[r2SCAN meta-GGA] NaAuH2S2 (space group Pm): Au-site bond length averaged over the 3 nearest neighbours = 2.484 Å